{"compound": "methylated amorphous SiO2 as a model for SiOCH, with 2.8 Si–CH3 nm⁻² and 1.4 OH nm⁻²", "system": "reaction O-H* + Si(NCO)4 → O-Si(NCO)3* + HNCO, in-plane cell area 1.45 nm²", "method": "r2SCAN+rVV10", "remark": "one patch of a glass that a learned potential made; the slab may have a lower form", "length of the new Si-O bond in the product [Å]": 1.61}